First-principles data

crystal & space group & functional & remark & total energy with respect to the Cmcm structure [meV atom⁻¹] \\
\hline
ZrSi & F-43m & HSE06 & doubtful: it includes the strain energy of another functional's geometry & 1429 \\